Calculated properties

| crystal | case | theory | remark | result |
|---|---|---|---|---|
| Si(100)-2×1 with both atoms of every dimer capped by a single H | reaction Si-H* + Sn(NMe2)4 → Si-Sn(NMe2)3* + HNMe2 (ligand exchange on a hydrogen-ended surface), surface cell area 1.18 nm² | HSE06-D3(BJ)//r2SCAN+rVV10 with a ωB97M-V cluster correction | not checked against measurements | pre-reaction adsorption energy, negative when bound -0.77 eV; overall reaction energy, from separated reactants to separated products -0.97 eV; reaction energy excluding product desorption (separated reactants to adsorbed products) -1.37 eV; E_des of the gaseous product 0.40 eV |
| amorphous SiO2 with 4.1 OH/nm² | reaction O-Si(OEt)3* + H2O → O-Si(OH)(OEt)2* + EtOH (co-reactant's ligand exchange; following O-H* + Si(OEt)4 → O-Si(OEt)3* + EtOH; the grafted Si is bonded to one O of the surface), surface cell area 1.45 nm² | rev-vdW-DF2//r2SCAN+rVV10 | not checked against measurements; one patch of a glass that a learned potential made | pre-reaction adsorption energy, negative when bound -0.46 eV; overall reaction energy, from separated reactants to separated products 0.25 eV; energy of reaction from isolated reactants to isolated products, at the best site identified 0.06 eV; reaction energy excluding product desorption (separated reactants to adsorbed products) 0.00 eV; E_des of the gaseous product 0.25 eV |
| clean Si(001)-2×1 | reaction NH3(g) → NH2* + H* (dissociative adsorption; NH2 goes to the Si atom and H to the Ge atom) at the two atoms of one dimer (bare Si and bare Ge), 2.36 nm² cell | r2SCAN+rVV10 | not checked against measurements | pre-reaction adsorption energy, negative when bound -1.69 eV; reaction energy relative to the separated reactants -1.96 eV |